Calculations on VTiBa2S6 [C2/m] with HSE06 yield a calculated bandgap energy of 0.28 eV. Calculations on Ag5LaTe4 [Immm] with r²SCAN+rVV10 yield a number of 4d electrons per silver atom in filled states of 9.9, an Ag 4d-band center vs. VBM (occupied states) of -4.49 eV, a number of 5d electrons per lanthanum atom in filled states of 1.9, a number of 4f electrons per lanthanum atom in filled states of 0.2, a La 4f-band center vs. VBM (occupied states) of -1.42 eV and a number of 5s electrons per tellurium atom in filled states of 1.8. With r²SCAN+rVV10, we obtain for C14H10O5 [P-1] a volume of 9.3 Å^3/atom. With r²SCAN+rVV10, we obtain for Bi3Y4Se [Cmmm] a mean atoms-in-molecules (AIM) basin volume for Y of 17.2 Å3, a mean atoms-in-molecules (AIM) basin volume for Bi of 43.4 Å3 and a mean atoms-in-molecules (AIM) basin volume for Se of 35.6 Å3. With r²SCAN+rVV10, we obtain for Bi3CeNa3Se8 [R-3m] a volume of 28.0 Å^3/atom. Calculations on GdPbF5 [C2/c] with r²SCAN yield a mean atoms-in-molecules (AIM) basin volume for Pb of 20.2 Å3, a mean atoms-in-molecules (AIM) basin volume for Gd of 13.5 Å3 and a mean atoms-in-molecules (AIM) basin volume for F of 13.4 Å3. With r²SCAN, we obtain for Bi2SnTi6 [P-62m] a ρλ product along the least favorable axis of 64.8 ×10⁻¹⁶ Ω m². With r²SCAN, we obtain for In4Ag15Sb [P4/mmm] an average imaginary part of the interband relative permittivity (800–2500 nm) of 36. With r²SCAN, we obtain for Mn2RaP2 [I4/mmm] a mean Bader charge on radium atoms of 1.41 e, a mean Bader charge on manganese atoms of 0.84 e and a mean Bader charge on phosphorus atoms of -1.54 e. Calculations on Y3Mg3AgGa2 [P-62m] with r²SCAN yield an unscreened Drude plasma frequency ħω_p of 3.10 eV, a smallest principal value of unscreened ħω_p of 1.99 eV, a lowest plasmon energy of 12.40 eV, a −ε′/ε″ (633 nm) of 0.11, a percentage of solar radiation absorbed by an opaque slab of 41 % and a VLT (10 nm film) of 21 %. With r²SCAN, we obtain for Al7Mg12Sr2 [P-3] a mean atoms-in-molecules (AIM) basin volume for Sr of 20.3 Å3, a mean atoms-in-molecules (AIM) basin volume for Mg of 8.9 Å3 and a mean atoms-in-molecules (AIM) basin volume for Al of 46.4 Å3. Calculations on C6H4N6O8Pb3 [C2/c] with r²SCAN+rVV10 yield a band gap pressure coefficient of -96.1 meV/GPa, a calculated ∂E_g/∂(ln V) of 3.08 eV, a calculated direct-gap volume deformation potential a_V of 3.08 eV and a bulk modulus under hydrostatic loading of 32.1 GPa. Calculations on GaBiCl4 [C2/c] with r²SCAN+rVV10 yield an E(VB) − E(VB−1) of 0.02 eV. Calculations on C16H18OS [P-1] with r²SCAN+rVV10 yield a distance between the nearest carbon and hydrogen atoms of 1.08 Å, a distance between the nearest carbon and oxygen atoms of 1.21 Å, a minimum C–C interatomic distance of 1.34 Å and a distance between the nearest carbon and sulfur atoms of 1.78 Å. Calculations on AlRhNiTi [F-43m] with r²SCAN yield a mean atoms-in-molecules (AIM) basin volume for Ti of 9.2 Å3, a mean atoms-in-molecules (AIM) basin volume for Ni of 15.2 Å3, a mean atoms-in-molecules (AIM) basin volume for Rh of 22.4 Å3 and a mean atoms-in-molecules (AIM) basin volume for Al of 6.7 Å3. Calculations on PtV3Zr2 [P63/mmc] with r²SCAN yield a minimum V–V interatomic distance of 2.48 Å, a distance between the nearest vanadium and platinum atoms of 2.67 Å and a distance between the nearest zirconium and platinum atoms of 3.01 Å. With r²SCAN, we obtain for Y5PtSe4 [I4/mmm] an unscreened Drude plasma frequency ħω_p of 3.69 eV, a smallest principal value of unscreened ħω_p of 2.77 eV, a lowest plasmon energy of 15.43 eV, a −ε′/ε″ (633 nm) of 0.25, a percentage of solar radiation absorbed by an opaque slab of 47 % and a VLT (10 nm film) of 64 %. Calculations on MnS2O8 [C2/m] with r²SCAN+U+rVV10 yield a distance between the nearest sulfur and oxygen atoms of 1.41 Å and a distance between the nearest manganese and oxygen atoms of 1.88 Å. With r²SCAN, we obtain for IrMg [Pm-3m] a real dielectric function ε_1(633 nm) of -8.7 and an imaginary permittivity ε″ at 633 nm of 4.6. Calculations on Zn2Ir2CoFeTa2 [P-4m2] with r²SCAN yield a distance between the nearest cobalt and zinc atoms of 2.63 Å, a distance between the nearest iridium and zinc atoms of 2.63 Å, a distance between the nearest tantalum and iron atoms of 2.63 Å and a distance between the nearest tantalum and iridium atoms of 2.63 Å. Calculations on Sr3HgBr8 [R-3m] with r²SCAN+rVV10 yield a calculated bandgap energy of 2.07 eV. With r²SCAN, we obtain for KZr(HPO4)(PO4) [P2/c] an E(VB) − E(VB−1) of 0.00 eV. With r²SCAN+rVV10, we obtain for C15H16IN3O5 [P-1] an electric field gradient (EFG) V_zz at iodine nuclei of 103 ×10²¹ V/m², an EFG asymmetry (I) of 0.03, an absolute value of eQV_zz/h at the iodine nucleus of 1713 MHz and a highest nuclear quadrupole resonance frequency of iodine of 514 MHz. With r²SCAN, we obtain for Zn3RhNi2 [Cmmm] an electric field gradient (EFG) V_zz at rhodium nuclei of 0.64 ×10²¹ V/m² and an EFG asymmetry (Rh) of 0.75. Calculations on InAuZr2 [Pmmm] with r²SCAN yield a magnetic moment per atom of 0.00 μ_B/atom. Calculations on SrCuMn2Se4 [Cmcm] with r²SCAN yield an ω_p of 1.64 eV, a root-mean-square Fermi velocity of 2.32 ×10⁵ m/s, a product of resistivity and mean free path of 46.4 ×10⁻¹⁶ Ω m², a minimum plasma frequency of 1.30 eV, a Drude plasma energy (maximum over directions) of 2.08 eV and a ρ × λ (best axis) of 32.1 ×10⁻¹⁶ Ω m². Calculations on Er2HoLi3Te6 [C2/m] with r²SCAN+rVV10 yield an E(VB) − E(VB−1) of 0.00 eV. With r²SCAN, we obtain for TaHf2Si2 [P4/mbm] a minimum Si–Si interatomic distance of 2.41 Å, a distance between the nearest hafnium and silicon atoms of 2.66 Å and a distance between the nearest tantalum and silicon atoms of 2.68 Å. Calculations on Na5H7Se4O18 [P-1] with r²SCAN yield a hole mass along the a-axis of 4.2 m_e. Calculations on Sc3Ru2PdSn3 [P-62m] with r²SCAN yield an ω_p of 3.61 eV, a root-mean-square Fermi velocity of 3.63 ×10⁵ m/s, a product of resistivity and mean free path of 14.7 ×10⁻¹⁶ Ω m², a minimum plasma frequency of 2.75 eV, a Drude plasma energy (maximum over directions) of 4.91 eV and a ρ × λ (best axis) of 8.16 ×10⁻¹⁶ Ω m². Calculations on KHoBeF6 [P21/m] with HSE06 (remark: 4f levels left out) yield a calculated E_g^dir of 10.00 eV. Calculations on TaTl2LiS4 [C2] with r²SCAN+rVV10 shifted to the HSE06 gap yield a RI (long-wavelength limit) of 2.53, an ε_inf of 6.38, an index of refraction n for 589 nm light of 2.75, a Δn (long-wavelength limit) of 0.044, a birefringence value (Δn) at λ = 589 nm of 0.053 and a direct absorption onset at α = 1 μm⁻¹ of 2.82 eV.